Calculated properties

When MgZnSSe [P3m1] (at 1.5 GPa) is calculated with PBEsol, the hole mass (harmonic mean over directions) is 0.510 m_e.